| formula | system | method | remark | shortest Ru–Ru bond length [Å] | longest Ru–Ru bond length [Å] | Ru(surface)-C(adsorbate) bond distance [Å] |
|---|---|---|---|---|---|---|
| bare Ru(0001) slab | surface Ru atom (bonded to 9 Ru, and to C of the adsorbate; level with the adsorbate-free surface's top heavy atom; one of 4 alike) beside reacted Pt(MeCp)Me3 (split into C2H6Pt (on Ru), C6H7 (on Ru) and CH3 (on Ru)), at a coverage of 0.99/nm² | r²SCAN+rVV10 | other products may be lower | 2.54 | 2.75 | 2.34 |